With r2SCAN+rVV10, we obtain for a slab model of the cubic ZrO$_{2}$ (111) surface (Fm-3m, free-standing, 5 cation layers) (pristine surface, fixed symmetry) (remark: not checked against measurements; keeps its phase only while its symmetry is held; the k-mesh can miss a band edge) an ionisation energy I (mean of top and bottom faces) of 7.21 eV, an electron affinity E$_{vac}$ − E$_{C}$ (avg. of both sides) of 3.17 eV and a calculated energy gap (counting any surface states) of 4.0 eV.

Calculations on a free-standing (111) film of 5 cation layers cut from cubic (Fm-3m) HfO2 (with 2 H2O taken up on each face per 44 Å² cell) with one-shot HSE06 on r2SCAN+rVV10 orbitals and geometries (remark: not checked against measurements; the film left that phase as it relaxed, and what it became depends on the search; sensitive to the arrangement of H; the k-mesh can miss a band edge) yield an ionisation energy I (mean of top and bottom faces) of 7.68 eV, an electron affinity E$_{vac}$ − E$_{C}$ (avg. of both sides) of 1.00 eV and a calculated energy gap (counting any surface states) of 6.7 eV.